DFT results

Q: What does mBEEF give for a neutral Ge antisite on the Sn site (next to 3 C and 1 Ge) in monoclinic C5Ge3Si6Sn2 (space group Pm) (32 atoms/cell)?
A: The density of states within about 0.4 eV of the Fermi level is 0.149 states/eV per atom.

Task: estimate the HSE03 result for a neutral Ni-on-Cu antisite in Mg2NiCu3 (space group R-3m) (24-atom cell).
Answer: density of states within about 0.4 eV of the Fermi level 0.325 states/eV per atom

Task: estimate the PBEsol result for Te at the Sb position in monoclinic FrPbSb (space group C2/m) (sublattice concentration 1/12).
Answer: density of states within about 0.4 eV of the Fermi level 0.232 states/eV per atom

Q: What does r²SCAN give for Fe at the vanadium position (site 1 of 3) in trigonal C2Ga2TaV3 (space group P3m1) (8.33% Fe-doped)?
A: The density of states within about 0.4 eV of the Fermi level is 0.516 states/eV per atom, the spin polarisation near the Fermi level is -4.91 % and the largest spin moment on one atom is 2.550 μB.

Q: What does optB88-vdW give for tetragonal Cu3Pt2 (space group P42/m)?
A: The density of states within about 0.4 eV of the Fermi level is 0.617 states/eV per atom.

Task: estimate the BEEF-vdW result for hexagonal Al3CuHf3NiPd (space group P-6).
Answer: density of states within about 0.4 eV of the Fermi level 0.586 states/eV per atom

Task: estimate the r²SCAN result for orthorhombic Al6Co5Ni (space group Immm) (remark: doubtful: the average over energy may be far from the value at the Fermi level itself, and can even change the other way).
Answer: density of states within about 0.4 eV of the Fermi level 0.368 states/eV per atom

Q: What does r²SCAN give for Si substituting for C (next to 1 Al and 3 W) in WAlC2 (space group P3m1) (1 in 18)?
A: The density of states within about 0.4 eV of the Fermi level is 0.294 states/eV per atom.